{"formula": "4H-silicon carbide", "case": "defect pair of a Sc atom occupying a Si lattice site and a F atom occupying a C lattice site, 4H polytype, charge +1, spin 1/2, on the hexagonal site of C and the quasi-cubic site of Si, about Cs symmetry, nucleus: C with 4 Si at 1.87 to 1.89 Å, 4.57 Å from the atom with the most spin", "xc": "DD-PBE0 on HSE06 geometries", "isotropic ¹³C hyperfine coupling a [MHz]": 14.5, "axial ¹³C hyperfine coupling b (A∥ = a + 2b) [MHz]": 1.91, "net spin on the atom (in its Voronoi cell) [electrons]": 0.019}
{"formula": "tungsten (W)", "sg": "Im-3m", "case": "(411)-oriented surface, vicinal to (211), no surface reconstruction", "xc": "RPBE on rescaled PBEsol geometries", "remark": "not checked against measurements", "work function [eV]": 3.89, "experiment": "work function 4.4 eV (bcc, single crystal, (411) face)"}
{"formula": "(2×1)-reconstructed Si0.5Ge0.5(100) with each dimer atom capped by a single H", "case": "B atom (in BCl2; bonded to 2 Cl, and to Si of the surface) of the adsorbed product of the step Si-H* + BCl3 → Si-BCl2* + HCl, areal coverage of 0.82 per square nanometer", "xc": "r2SCAN ΔSCF on r2SCAN+rVV10 geometries", "remark": "not checked against measurements; one random arrangement of the alloy; the product may have lower forms", "initial-state part of the B 1s shift (relative to B bonded to 3 Cl in gaseous BCl3) [eV]": -1.42}
{"formula": "hydroxylated (101) face of α-cristobalite SiO2 with 4.9 OH nm⁻² present as single silanols", "case": "gain peak (mostly the O-H stretch of OH bonded to Mg and Si) in the infrared difference spectrum (after less before, reacting groups only, field normal to the surface, 20 cm-1 line width) of the step O-SiMe3* + MgCp2 → O-Mg(C5H5)* + Si(C5H5)Me3 (earlier: SiMe3(NMe2) binds at O-H and loses NMe2 as HNMe2), 1.6 nm² per periodic cell", "xc": "r2SCAN+rVV10", "remark": "such values missed their lab check in r2SCAN+rVV10; the product may have lower forms", "harmonic wavenumber [cm-1]": 3754}
{"formula": "vapor-phase conversion of MoBr4 to Mo(N(CH3)2)Br3 by ligand exchange with SiH3N(CH3)2 (byproduct SiH3Br)", "xc": "r2SCAN-D4//ωB97X-D3(BJ)", "remark": "not checked against measurements", "reaction enthalpy at 298 K [kJ/mol]": -20.6}
{"formula": "HfSiO4", "sg": "I41/amd", "case": "Cd on Hf's site", "xc": "r2SCAN with HSE06 band edges + a polaron self-interaction correction", "remark": "a charge may not be stable; such peaks were too low in GaN", "emission peak if radiative (electron capture at charge -1) [eV]": 4.64}
{"formula": "rhodium aluminide (RhAl)", "sg": "Pm-3m", "case": "vacancy-assisted Si migration, Si substituting for Rh together with an Rh vacancy as the initial state, whose lowest-energy solute-vacancy complex places Si on an Al site", "xc": "optB86b-vdW on r2SCAN geometries", "remark": "not checked against measurements; a lower resting form in this method isn't counted; the host rearranges differently round the pair and the lone vacancy", "solute-vacancy binding energy (positive if they attract) [eV]": 0.02}
{"formula": "single Co adatom on Mo(110) with Ga in a quarter of its top layer", "xc": "r2SCAN+rVV10", "remark": "the added element's arrangement is assumed", "distance to the nearest Mo atom (at its lowest site) [Å]": 2.39, "height above the clean surface's outermost atom (at its lowest site) [Å]": 1.49, "Bader charge (at its lowest site) [e]": -0.22, "magnitude of its Hirshfeld spin moment (at its lowest site) [μB]": 2.02}
{"formula": "the gas-phase dissociative electron attachment e⁻ + PtHMe(cod) → PtHMe⁻ + cod", "case": "cod: 1,5-cyclooctadiene", "xc": "B2GP-PLYP-D3(BJ)//ωB97X-D3(BJ)", "remark": "not checked against measurements", "thermochemical threshold energy at 0 K [eV]": 1.97}
{"formula": "SiCl3(ads) on Mo3Si(110) with Si termination and a precoverage of 5.9 Si/nm²", "case": "slab cell with a surface area of 1.35 nm²", "xc": "rev-vdW-DF2", "shortest bond from adsorbate Si to surface Mo [Å]": 2.60, "shortest bond from adsorbate Si to surface Si [Å]": 2.85, "longest Cl-Si bond length within the adsorbate [Å]": 2.13}
{"formula": "molybdenum monocarbide (MoC)", "sg": "P-6m2", "case": "Pd atom occupying a C lattice site", "xc": "RPBE on r2SCAN geometries", "remark": "not checked against measurements", "solution energy (against bulk Pd and diamond) [eV]": 6.72}
{"formula": "amorphous ternary oxide containing indium and gallium in a mole ratio of 1 to 2", "case": "In atom (bonded to 5 O; 3.08 Å from the defect) at an O vacancy holding one H (charge -1; as H on metal; the missing O was bonded to 3 Ga; nearest metals Ga at 1.6 Å, Ga at 2.1 Å, Ga at 2.9 Å, In at 3.1 Å and In at 3.4 Å)", "xc": "HSE06 on r2SCAN geometries", "remark": "such values missed their lab check, which had only other elements; a learned potential made the glass; metals trap two of the electrons, and in HSE06 such forms are almost never as stable as charge +1; includes a lasting rearrangement of the glass", "quadrupole coupling C_Q of ¹¹⁵In [MHz]": 198}
{"formula": "gas-phase oxidative addition of HI to Mo(CH2CHCHCH2)2 to form MoH(CH2CHCHCH2)2I", "xc": "ωB97X-D3(BJ)", "activation entropy at 298 K and 1 bar (from separated reactants, triplet path) [J/(mol K)]": -128.3, "zero-point contribution to the activation enthalpy (from separated reactants, triplet path) [kJ/mol]": 3.0}
{"formula": "substrate-free ZrO2 film with a thickness of 6 cation layers, cut parallel to the (111) plane of the polar Pca21 crystal", "case": "polar axis c, with 1 × (OH⁻ added on the positive face and H⁺ added on the negative face), doped with 1 Si for Zr per 46 Å² cell, dopants in the outermost cation layer at the polarization's negative face", "xc": "LDA on r2SCAN+rVV10 geometries", "remark": "not checked against measurements; includes a lasting rearrangement of the host", "solution energy (taking up α-cristobalite and giving off monoclinic ZrO2) [eV per Si]": 0.472}
{"formula": "TiO2:Dy,H (rutile, 1 Dy_Ti + 1 H_i in 16 f.u.)", "case": "configuration: lowest energy found, geometry: stress-free, space group: P1, axes: ideal rutile with a ≤ b, single domain, 0 K, fixed strain", "xc": "DFT-PBEsol", "remark": "the same calculation in r2SCAN+rVV10 missed its lab check; the rutile cell can't hold a distortion that may lower it; the cell is polar, so this may be a frozen ferroelectric's response; undoped rutile TiO2 comes out much too soft", "mean static permittivity": 234, "static permittivity along a": 174, "static permittivity along b": 231, "static permittivity along c": 297}
{"formula": "pristine α-Al2O3(0001)", "case": "C atom (bonded to 3 H and C; one of 2 alike) of intact adsorbed HNEt2, areal coverage of 0.73 per square nanometer", "xc": "r2SCAN ΔSCF on r2SCAN+rVV10 geometries", "core-level C 1s binding energy (from the vacuum level of the adsorbate-free surface, calibrated to one measured line) [eV]": 290.22}
{"formula": "surface reaction Ru(CH3NC(CH3)NCH2)(ads) → Ru(ads) + CH3NC(CH3)NCH2(ads) on RuAl(110), Al/Ru-terminated", "xc": "optB88-vdW//rev-vdW-DF2", "remark": "this method puts whole depositions too far uphill", "reaction energy (each species adsorbed separately) [eV]": 0.10}
{"formula": "BaF2 (111) surface", "case": "reaction Ba* + 2 F* + 2 HCl(g) → Ba vacancy + BaCl2(g) + 2 HF(g) at a top Ba atom (originally bonded to 7 F), 1.48 nm² slab cell", "xc": "RPBE//r2SCAN+rVV10", "remark": "r2SCAN+rVV10 missed its lab check on which materials etch", "overall reaction energy per atom removed [eV]": 3.95}
{"formula": "oxygen vacancy near the a-HfO2/a-Al2O3 interface", "case": "at a depth of 0.9 Å in amorphous HfO2 from interface 1, with 1 Al and 2 Hf nearest neighbors", "xc": "hybrid DFT (HSE06)", "remark": "one site in one model", "net spin moment (charge state 0) [μB]": 0.00, "shortest distance across the vacancy, Al-Hf (charge state 0) [Å]": 3.13}
{"formula": "bixbyite indium(III) oxide", "case": "defect pair of an Al atom occupying an In lattice site and an Al atom occupying an In lattice site, charge +1, spin 1/2, on the In site with 6 O at a mean 2.18 Å and the In site with 6 O at a mean 2.19 Å, about C1 symmetry, nucleus: In with 6 O at 2.11 to 2.32 Å, 2.32 Å from the atom with the most spin", "xc": "hybrid DFT (HSE06)", "remark": "the isotropic part lacks core polarization", "principal ¹¹⁵In hyperfine value (smallest in size) [MHz]": -233, "principal ¹¹⁵In hyperfine value (middle in size) [MHz]": -242, "principal ¹¹⁵In hyperfine value (largest in size) [MHz]": -257}
{"formula": "post-reaction complex of the ligand exchange Pt(CH2CHCH2)2 + SiCl(CH3)3 → Pt(CH2CHCH2)Cl + Si(CH2CHCH2)(CH3)3 in the gas phase", "case": "spin singlet", "xc": "ωB97X-D3(BJ)", "Si-C distance (bond that the reaction forms) [Å]": 1.89, "Si-C Mayer bond order (bond that the reaction forms)": 1.03}
{"formula": "adsorbate-free monoclinic HfO2(-111)", "case": "one impact of a neutral 25 eV Xe atom, at normal incidence, lateral offsets 0.80 Å from O (1.2 Å down from the top) and 1.59 Å from Hf (1.2 Å down from the top), surface at 0 K", "xc": "r2SCAN molecular dynamics", "remark": "one trajectory, not a mean", "greatest depth of the Xe (below the host's highest atom, negative above it) [Å]": 0.56, "closest approach of the projectile to any Hf atom [Å]": 2.10, "closest approach of the projectile to any O atom [Å]": 2.16, "greatest recoil energy of any of the slab's O atoms [eV]": 3.08, "greatest recoil energy of any of the slab's Hf atoms [eV]": 5.56}
{"formula": "Mg substituting for Ni at the Σ9 (221)[1-10] symmetric tilt grain boundary in CsCl-type NiAl", "case": "4.06 solute atoms per nm²", "xc": "LAK + Landauer transport", "remark": "the same calculation in r2SCAN missed its lab check on pure metals' clean boundaries; a lower structure may exist; may not be converged", "specific resistance added to the clean boundary's [fΩ m²]": -0.060, "specific resistance [fΩ m²]": 1.12, "mean electron reflection probability [%]": 54.3, "Landauer conductance per area [×10¹⁵ S/m²]": 0.4837}
{"formula": "zinc-blende aluminum arsenide", "case": "Ti atom occupying an Al lattice site, most favourable atomic arrangement for each defect charge", "xc": "DD-r2SCAN", "remark": "not checked against measurements", "transition level above valence band (+1/0) [eV]": 0.83, "pressure coefficient of the transition level's height above the valence band (+1/0) [meV/GPa]": 16, "pressure coefficient of the transition level's depth below the conduction band (+1/0) [meV/GPa]": -34}
{"formula": "W on Te's site in free-standing monolayer 2H-MoTe2", "xc": "dielectric-dependent range-separated hybrid r2SCAN", "most stable charge with Fermi level in mid gap [e]": 0.00, "highest stable charge [e]": 1, "lowest stable charge [e]": -1}
{"formula": "YAl3N4", "sg": "Cm", "case": "Sc atom occupying an Y lattice site, ordered structure, atoms exchanged with the bulk elements", "xc": "r2SCAN with HSE06 band edges", "remark": "not checked against measurements", "formation energy with Fermi level in mid gap [eV]": -1.38, "most stable charge with Fermi level in mid gap [e]": 0.00}
{"formula": "H interstitial in amorphous Sn-Zn-O (Sn:Zn = 2:1)", "case": "charge state -1, H forms a hydroxyl on an O with two Sn neighbours (2.09, 2.19 Å), nearest other O 1.79 Å from H", "xc": "DFT (r2SCAN)", "remark": "a learned potential made the glass; this method's wavenumbers just missed their lab check", "harmonic O-H stretch wavenumber [cm-1]": 3292, "O-H bond length [Å]": 0.988, "Bader charge of H [e]": 0.64}
{"formula": "substitutional Nb at the Ta site 4.2 Å below the Si-terminated TaSi2(10-12) surface", "xc": "r2SCAN+rVV10 on rescaled rev-vdW-DF2 geometries", "remark": "the same calculation in rev-vdW-DF2 missed its lab check on pure metals", "substitution energy (Nb taken from solid Nb, Ta returned to solid Ta) [eV]": -0.23}
{"formula": "rhombohedral LAO", "sg": "R-3c", "case": "vacant Al site, total magnetic moment 0 μB for q = -1 and 1 μB for q = -2", "xc": "hybrid DFT (HSE06)", "remark": "one charge is never the lowest (negative U)", "mass-weighted displacement ΔQ between the charge states (-1/-2) [amu^½ Å]": 6.98, "largest displacement of an atom between the charge states (-1/-2) [Å]": 1.01}
{"formula": "second transition state for aqueous H2O2 (O-O bond retained) cleaving the Si-O bond of the SiO2 model cluster SiF3-OSi(OH)3", "case": "3 further explicit waters, etchant at 1 mol/L, associative path; at this point: Si-O forms", "xc": "ωB97M-V/SMD//B3LYP-D4", "Si-O Wiberg bond order (bond to the leaving group)": 0.60, "intrinsic atomic orbital charge on the central Si [e]": 1.99, "intrinsic atomic orbital charge on the leaving O [e]": -1.02, "Si-O Wiberg bond order (forming bond)": 0.12}
{"formula": "uncovered Re(0001) surface", "case": "reaction H2 → H* + H* (dissociative adsorption), in-plane supercell area 1.05 nm²", "xc": "RPBE//r2SCAN+rVV10", "remark": "r2SCAN+rVV10 missed its lab check on barriers", "activation barrier (from the adsorbed state) [eV]": 0.07, "transition-state energy (relative to the separated reactants) [eV]": -0.13, "reverse barrier [eV]": 1.05}
{"formula": "elementary step SiH3SiHSiH3(ad) → SiH3SiH(ad) + SiH3(ad) on HfSi(210) terminated by Si atoms (axis order b < c < a)", "xc": "harmonic transition-state theory on optB88-vdW//rev-vdW-DF2", "remark": "the same calculation in rev-vdW-DF2 missed its lab check on barriers", "log10 of the forward rate constant in s⁻¹ (200 °C)": 7.3, "log10 of the forward rate constant in s⁻¹ (300 °C)": 8.3, "log10 of the forward rate constant in s⁻¹ (400 °C)": 8.9}